Relaxed structures from a DFT study of Ni(CH2CHCH2)Cp adsorbed on Si-terminated NiSi2(111) precovered with 2.6 N(CH3)2 per nm²

They can include metastable forms and reference structures, such as a clean host or a free molecule. Learned potentials proposed many of the starting structures, and made any amorphous part.

A slab (C14H28N3Ni37Si72), relaxed in rev-vdW-DF2 with the first 54 atoms held:
154
Lattice="11.5344 0 0 -5.7672 9.9891 0 0 0 35" pbc="T T F"
Si 0 2.22 6
Si 3.845 2.22 6
Si 7.69 2.22 6
Si -1.922 5.55 6
Si 1.922 5.55 6
Si 5.767 5.55 6
Si -3.845 8.879 6
Si 0 8.879 6
Si 3.845 8.879 6
Ni 1.922 1.11 6.785
Ni 5.767 1.11 6.785
Ni 9.612 1.11 6.785
Ni 0 4.44 6.785
Ni 3.845 4.44 6.785
Ni 7.69 4.44 6.785
Ni -1.922 7.769 6.785
Ni 1.922 7.769 6.785
Ni 5.767 7.769 6.785
Si 0 0 7.57
Si 3.845 0 7.57
Si 7.69 0 7.57
Si -1.922 3.33 7.57
Si 1.922 3.33 7.57
Si 5.767 3.33 7.57
Si -3.845 6.659 7.57
Si 0 6.659 7.57
Si 3.845 6.659 7.57
Si 1.922 1.11 9.139
Si 5.767 1.11 9.139
Si 9.612 1.11 9.139
Si 0 4.44 9.139
Si 3.845 4.44 9.139
Si 7.69 4.44 9.139
Si -1.922 7.769 9.139
Si 1.922 7.769 9.139
Si 5.767 7.769 9.139
Ni 0 0 9.924
Ni 3.845 0 9.924
Ni 7.69 0 9.924
Ni -1.922 3.33 9.924
Ni 1.922 3.33 9.924
Ni 5.767 3.33 9.924
Ni -3.845 6.659 9.924
Ni 0 6.659 9.924
Ni 3.845 6.659 9.924
Si 0 2.22 10.709
Si 3.845 2.22 10.709
Si 7.69 2.22 10.709
Si -1.922 5.55 10.709
Si 1.922 5.55 10.709
Si 5.767 5.55 10.709
Si -3.845 8.879 10.709
Si 0 8.879 10.709
Si 3.845 8.879 10.709
Si -1.893 3.306 12.28
Si 1.949 3.308 12.282
Si 5.796 3.308 12.275
Si -3.811 6.644 12.275
Si 0.031 6.64 12.279
Si 3.877 6.643 12.278
Si -5.738 9.971 12.284
Si -1.894 9.97 12.278
Si 1.952 9.971 12.287
Ni 5.803 5.53 13.049
Ni 0.03 8.857 13.05
Ni 0.029 2.198 13.053
Ni 3.873 2.198 13.056
Ni 7.719 2.204 13.056
Ni -1.89 5.527 13.053
Ni 1.957 5.53 13.053
Ni -3.813 8.862 13.056
Ni 3.88 8.857 13.055
Si 3.877 4.415 13.844
Si 1.949 1.094 13.873
Si 5.802 1.087 13.853
Si 9.644 1.086 13.859
Si 0.041 4.411 13.858
Si 7.724 4.415 13.86
Si -1.889 7.749 13.851
Si 1.956 7.753 13.853
Si 5.803 7.753 13.855
Si -1.86 5.498 15.434
Si 5.83 5.518 15.43
Si 0.042 2.167 15.497
Si 3.882 2.187 15.465
Si 7.734 2.181 15.473
Si 1.987 5.51 15.459
Si 3.906 8.845 15.488
Si -3.787 8.853 15.462
Si 0.055 8.851 15.456
Ni 5.81 1.074 16.129
Ni 9.647 1.076 16.125
Ni 0.068 4.399 16.148
Ni 3.918 4.413 16.116
Ni -1.867 7.723 16.147
Ni 1.975 7.738 16.14
Ni 5.833 7.732 16.146
Ni 1.964 1.076 16.153
Ni 7.75 4.41 16.164
Si -1.857 3.276 16.91
Si 5.811 3.29 16.892
Si -3.792 6.627 16.866
Si 0.052 6.622 16.854
Si 3.896 6.625 16.897
Si -1.879 9.96 16.902
Si 1.973 3.29 17.007
Si 1.989 9.928 17.021
Si 5.806 9.917 17.046
N 2.182 3.431 18.736
N 7.673 0.005 18.765
H 8.071 2.08 18.849
N 5.732 9.904 18.782
H 3.284 1.644 18.939
H -0.097 2.028 18.895
H 1.013 5.169 18.965
H 5.783 7.81 19.038
H 1.568 7.94 19.082
C 7.569 1.292 19.433
C 3.145 2.61 19.448
C -0.189 1.145 19.54
H 4.135 3.107 19.523
C 1.82 4.626 19.478
H 6.512 1.596 19.585
H 2.684 5.313 19.598
C 5.641 8.726 19.626
C 1.415 8.901 19.59
H 0.334 9.01 19.816
H 10.36 1.176 20.041
H 4.652 8.669 20.123
H 0.593 1.215 20.32
H 8.055 1.243 20.424
H 6.414 8.758 20.417
H 2.786 2.414 20.475
H 1.467 4.35 20.488
H 1.961 8.881 20.551
H 5.174 4.433 21.641
H 6.653 6.427 22.006
C 4.514 4.854 22.407
H 3.569 4.324 22.549
C 4.603 6.237 22.733
C 5.924 6.763 22.75
H 3.751 6.795 23.131
H 6.105 7.758 23.165
Ni 5.643 5.239 24.002
H 6.383 2.529 24.377
H 8.318 4.419 24.517
C 6.316 3.487 24.888
C 7.328 4.47 24.963
C 5.164 3.972 25.62
H 4.225 3.437 25.741
C 6.787 5.584 25.704
H 7.312 6.512 25.919
C 5.481 5.239 26.166
H 4.827 5.864 26.767

A slab (C6H18N3Ni36Si72), relaxed in rev-vdW-DF2 with the first 54 atoms held:
135
Lattice="11.5344 0 0 -5.7672 9.9891 0 0 0 30" pbc="T T F"
Si 0 2.22 6
Si 3.845 2.22 6
Si 7.69 2.22 6
Si -1.922 5.55 6
Si 1.922 5.55 6
Si 5.767 5.55 6
Si -3.845 8.879 6
Si 0 8.879 6
Si 3.845 8.879 6
Ni 1.922 1.11 6.785
Ni 5.767 1.11 6.785
Ni 9.612 1.11 6.785
Ni 0 4.44 6.785
Ni 3.845 4.44 6.785
Ni 7.69 4.44 6.785
Ni -1.922 7.769 6.785
Ni 1.922 7.769 6.785
Ni 5.767 7.769 6.785
Si 0 0 7.57
Si 3.845 0 7.57
Si 7.69 0 7.57
Si -1.922 3.33 7.57
Si 1.922 3.33 7.57
Si 5.767 3.33 7.57
Si -3.845 6.659 7.57
Si 0 6.659 7.57
Si 3.845 6.659 7.57
Si 1.922 1.11 9.139
Si 5.767 1.11 9.139
Si 9.612 1.11 9.139
Si 0 4.44 9.139
Si 3.845 4.44 9.139
Si 7.69 4.44 9.139
Si -1.922 7.769 9.139
Si 1.922 7.769 9.139
Si 5.767 7.769 9.139
Ni 0 0 9.924
Ni 3.845 0 9.924
Ni 7.69 0 9.924
Ni -1.922 3.33 9.924
Ni 1.922 3.33 9.924
Ni 5.767 3.33 9.924
Ni -3.845 6.659 9.924
Ni 0 6.659 9.924
Ni 3.845 6.659 9.924
Si 0 2.22 10.709
Si 3.845 2.22 10.709
Si 7.69 2.22 10.709
Si -1.922 5.55 10.709
Si 1.922 5.55 10.709
Si 5.767 5.55 10.709
Si -3.845 8.879 10.709
Si 0 8.879 10.709
Si 3.845 8.879 10.709
Si -1.891 3.316 12.283
Si 1.951 3.312 12.275
Si 5.802 3.314 12.278
Si -3.814 6.642 12.286
Si 0.029 6.643 12.277
Si 3.878 6.643 12.274
Si -5.738 9.974 12.28
Si -1.892 9.971 12.277
Si 1.953 9.974 12.28
Ni 3.879 2.204 13.048
Ni -3.813 8.864 13.05
Ni 0.032 2.204 13.057
Ni 7.724 2.204 13.054
Ni -1.885 5.534 13.054
Ni 1.955 5.532 13.051
Ni 5.798 5.527 13.053
Ni 0.033 8.86 13.054
Ni 3.876 8.861 13.052
Si 1.956 1.093 13.849
Si 5.802 7.747 13.849
Si 5.808 1.089 13.853
Si 9.643 1.091 13.854
Si 0.031 4.419 13.855
Si 3.883 4.424 13.854
Si 7.729 4.425 13.86
Si -1.893 7.751 13.856
Si 1.956 7.756 13.852
Si 3.91 2.196 15.427
Si 1.973 5.52 15.43
Si 0.042 2.184 15.466
Si 7.75 2.196 15.488
Si -1.868 5.524 15.485
Si 5.828 5.522 15.466
Si 0.058 8.846 15.464
Si 3.894 8.847 15.46
Si -3.8 8.85 15.454
Ni 1.984 1.089 16.143
Ni 5.821 1.08 16.143
Ni 9.667 1.067 16.121
Ni 0.054 4.405 16.142
Ni 7.743 4.417 16.134
Ni -1.874 7.742 16.146
Ni 1.972 7.731 16.131
Ni 5.821 7.735 16.124
Ni 3.898 4.411 16.154
Si 1.979 3.311 16.852
Si 5.837 3.301 16.904
Si 0.051 6.628 16.911
Si 3.895 6.646 16.885
Si -5.726 9.957 16.905
Si -1.876 9.963 16.861
Si -1.892 3.325 17.014
Si -3.765 6.643 17.022
Si 1.966 9.988 17.009
N -1.824 3.237 18.749
H 0.232 2.757 18.792
H 5.916 5.496 18.803
N 7.676 6.667 18.762
N 1.971 9.869 18.753
H 4.016 9.351 18.855
H 5.724 0.424 19.061
H 7.696 3.748 19.059
H -2.079 7.742 19.089
C -0.659 2.709 19.435
C 6.475 6.204 19.435
C 3.087 9.232 19.434
C 8.549 3.34 19.615
C -2.984 7.437 19.631
H 2.912 8.146 19.583
C 0.756 9.843 19.554
H -0.804 1.653 19.738
H 5.795 7.043 19.688
H 0.398 8.806 19.72
H 8.26 2.349 20.014
H -3.488 8.349 20.009
H -0.452 3.304 20.343
H 6.741 5.683 20.372
H 3.237 9.694 20.426
H 6.717 0.305 20.544
H 8.768 4.009 20.469
H -2.683 6.828 20.504
